First-principles data

CsK2AlF6 [P21/c] was studied in r²SCAN + SOC, where its spin-orbit-induced spin splitting in the valence band equals 0.00 meV, its linear spin-splitting coefficient for holes equals 0.00 eV Å, its spin splitting of the conduction band equals 0.00 meV and its linear spin-splitting coefficient of the conduction band equals 0.00 eV Å.
C8H5F2N3S [P21/c] was studied in r²SCAN + SOC, where its spin-orbit-induced spin splitting in the valence band equals 0.00 meV, its linear spin-splitting coefficient for holes equals 0.00 eV Å, its spin splitting of the conduction band equals 0.00 meV and its linear spin-splitting coefficient of the conduction band equals 0.00 eV Å.
Within r²SCAN + SOC, SnGe3Se4 [Pm] is found to have a spin-orbit-induced spin splitting in the valence band of 18 meV and a spin splitting of the conduction band of 45 meV.
Within r²SCAN + SOC, Cu4P3Se4 [P-1] is found to have a spin-orbit-induced spin splitting in the valence band of 0.00 meV, a linear spin-splitting coefficient for holes of 0.00 eV Å, a spin splitting of the conduction band of 0.00 meV and a linear spin-splitting coefficient of the conduction band of 0.00 eV Å.
K2BaSbH [P4/mmm] was studied in r²SCAN + SOC, where its spin-orbit-induced spin splitting in the valence band equals 0.00 meV, its linear spin-splitting coefficient for holes equals 0.00 eV Å, its spin splitting of the conduction band equals 0.00 meV and its linear spin-splitting coefficient of the conduction band equals 0.00 eV Å.
LiCa2IO6 [R-3] was studied in r²SCAN + SOC, where its spin-orbit-induced spin splitting in the valence band equals 0.00 meV, its linear spin-splitting coefficient for holes equals 0.00 eV Å, its spin splitting of the conduction band equals 0.00 meV and its linear spin-splitting coefficient of the conduction band equals 0.00 eV Å.
Within r²SCAN + SOC, CsBeUN3 [P21/m] is found to have a spin-orbit-induced spin splitting in the valence band of 0.00 meV, a linear spin-splitting coefficient for holes of 0.00 eV Å, a spin splitting of the conduction band of 0.00 meV and a linear spin-splitting coefficient of the conduction band of 0.00 eV Å.
C10H7N3S2 [P21/m] was studied in r²SCAN + SOC, where its spin-orbit-induced spin splitting in the valence band equals 0.00 meV, its linear spin-splitting coefficient for holes equals 0.00 eV Å, its spin splitting of the conduction band equals 0.00 meV and its linear spin-splitting coefficient of the conduction band equals 0.00 eV Å.
RbTaCl6 [C2/c] was studied in r²SCAN + SOC, where its spin-orbit-induced spin splitting in the valence band equals 0.00 meV, its linear spin-splitting coefficient for holes equals 0.00 eV Å, its spin splitting of the conduction band equals 0.00 meV and its linear spin-splitting coefficient of the conduction band equals 0.00 eV Å.
Cs2BaTa2O7 [I4/mmm] was studied in r²SCAN + SOC, where its spin-orbit-induced spin splitting in the valence band equals 0.00 meV, its linear spin-splitting coefficient for holes equals 0.00 eV Å, its spin splitting of the conduction band equals 0.00 meV and its linear spin-splitting coefficient of the conduction band equals 0.00 eV Å.
Within r²SCAN + SOC, Rb5IBr4 [Immm] is found to have a spin-orbit-induced spin splitting in the valence band of 0.00 meV, a linear spin-splitting coefficient for holes of 0.00 eV Å, a spin splitting of the conduction band of 0.00 meV and a linear spin-splitting coefficient of the conduction band of 0.00 eV Å.
Cs2GaP3O10 [P21/c] was studied in r²SCAN + SOC, where its spin-orbit-induced spin splitting in the valence band equals 0.00 meV, its linear spin-splitting coefficient for holes equals 0.00 eV Å, its spin splitting of the conduction band equals 0.00 meV and its linear spin-splitting coefficient of the conduction band equals 0.00 eV Å.
C9H9ClN4O [P-1] was studied in r²SCAN + SOC, where its spin-orbit-induced spin splitting in the valence band equals 0.00 meV, its linear spin-splitting coefficient for holes equals 0.00 eV Å, its spin splitting of the conduction band equals 0.00 meV and its linear spin-splitting coefficient of the conduction band equals 0.00 eV Å.
Within r²SCAN + SOC, CsLa2Ag3S5 [Cmcm] is found to have a spin-orbit-induced spin splitting in the valence band of 0.00 meV, a linear spin-splitting coefficient for holes of 0.00 eV Å, a spin splitting of the conduction band of 0.00 meV and a linear spin-splitting coefficient of the conduction band of 0.00 eV Å.
Within r²SCAN + SOC, Li3IrH6 [Pnma] is found to have a spin-orbit-induced spin splitting in the valence band of 0.00 meV, a linear spin-splitting coefficient for holes of 0.00 eV Å, a spin splitting of the conduction band of 0.00 meV and a linear spin-splitting coefficient of the conduction band of 0.00 eV Å.
Within r²SCAN + SOC, Rb2Be3S4 [Ibam] is found to have a spin-orbit-induced spin splitting in the valence band of 0.00 meV, a linear spin-splitting coefficient for holes of 0.00 eV Å, a spin splitting of the conduction band of 0.00 meV and a linear spin-splitting coefficient of the conduction band of 0.00 eV Å.
Within r²SCAN + SOC, kotoite-type magnesium orthoborate is found to have a spin-orbit-induced spin splitting in the valence band of 0.00 meV, a linear spin-splitting coefficient for holes of 0.00 eV Å, a spin splitting of the conduction band of 0.00 meV and a linear spin-splitting coefficient of the conduction band of 0.00 eV Å.
Within r²SCAN + SOC, CsVF6 [R-3m] is found to have a spin-orbit-induced spin splitting in the valence band of 0.00 meV, a linear spin-splitting coefficient for holes of 0.00 eV Å, a spin splitting of the conduction band of 0.00 meV and a linear spin-splitting coefficient of the conduction band of 0.00 eV Å.
Cs2CaAg2(SCN)6·2H2O [P21/c] was studied in r²SCAN + SOC, where its spin-orbit-induced spin splitting in the valence band equals 0.00 meV, its linear spin-splitting coefficient for holes equals 0.00 eV Å, its spin splitting of the conduction band equals 0.00 meV and its linear spin-splitting coefficient of the conduction band equals 0.00 eV Å.
Within r²SCAN + SOC, C5H8O5Zn [P21/c] is found to have a spin-orbit-induced spin splitting in the valence band of 0.00 meV, a linear spin-splitting coefficient for holes of 0.00 eV Å, a spin splitting of the conduction band of 0.00 meV and a linear spin-splitting coefficient of the conduction band of 0.00 eV Å.
Within r²SCAN + SOC, platinum(II) sulfate [Cc] is found to have a spin-orbit-induced spin splitting in the valence band of 34 meV, a linear spin-splitting coefficient for holes of 0.21 eV Å and a spin splitting of the conduction band of 1 meV.
Within r²SCAN + SOC, Ba2LuInSe5 [Cmc21] is found to have a spin-orbit-induced spin splitting in the valence band of 0.00 meV, a linear spin-splitting coefficient for holes of 0.16 eV Å, a spin splitting of the conduction band of 0.00 meV and a linear spin-splitting coefficient of the conduction band of 0.14 eV Å.
Within r²SCAN + SOC, YBi(AsO4)2 [I-4m2] is found to have a spin-orbit-induced spin splitting in the valence band of 0.00 meV and a spin splitting of the conduction band of 560 meV.
Within r²SCAN + SOC, AgSbSe2F6 [C2/c] is found to have a spin-orbit-induced spin splitting in the valence band of 0.00 meV, a linear spin-splitting coefficient for holes of 0.00 eV Å, a spin splitting of the conduction band of 0.00 meV and a linear spin-splitting coefficient of the conduction band of 0.00 eV Å.
beta-cesium monoantimonide was studied in r²SCAN + SOC, where its spin-orbit-induced spin splitting in the valence band equals 0.00 meV, its linear spin-splitting coefficient for holes equals 0.00 eV Å, its spin splitting of the conduction band equals 0.00 meV and its linear spin-splitting coefficient of the conduction band equals 0.00 eV Å.
Within r²SCAN + SOC, Cs4Cd3F10 [I4/mmm] is found to have a spin-orbit-induced spin splitting in the valence band of 0.00 meV, a linear spin-splitting coefficient for holes of 0.00 eV Å, a spin splitting of the conduction band of 0.00 meV and a linear spin-splitting coefficient of the conduction band of 0.00 eV Å.
Li2ZnSnF6 [R3] was studied in r²SCAN + SOC, where its spin-orbit-induced spin splitting in the valence band equals 3 meV, its spin splitting of the conduction band equals 0.00 meV and its linear spin-splitting coefficient of the conduction band equals 0.05 eV Å.
Mg2VO3(PO4) [Cm] was studied in r²SCAN + SOC, where its spin-orbit-induced spin splitting in the valence band equals 0.00 meV and its spin splitting of the conduction band equals 1 meV.
Within r²SCAN + SOC, Cs2RbTl3Br6 [C2/m] is found to have a spin-orbit-induced spin splitting in the valence band of 0.00 meV, a linear spin-splitting coefficient for holes of 0.00 eV Å, a spin splitting of the conduction band of 0.00 meV and a linear spin-splitting coefficient of the conduction band of 0.00 eV Å.
CaP2N4 [Cc] was studied in r²SCAN + SOC, where its spin-orbit-induced spin splitting in the valence band equals 0.00 meV and its spin splitting of the conduction band equals 0.00 meV.
Within r²SCAN + SOC, C16H28N2O5S [P1] is found to have a spin-orbit-induced spin splitting in the valence band of 1 meV and a spin splitting of the conduction band of 0.00 meV.
GaTiVO6 [P42nm] was studied in r²SCAN + SOC, where its spin-orbit-induced spin splitting in the valence band equals 0.00 meV and its spin splitting of the conduction band equals 0.00 meV.